We ran r²SCAN on the (10-11) surface of Ce2N2Se (P-3m1) (9.1 Å film) and found that its surface energy is 1.29 J/m^2.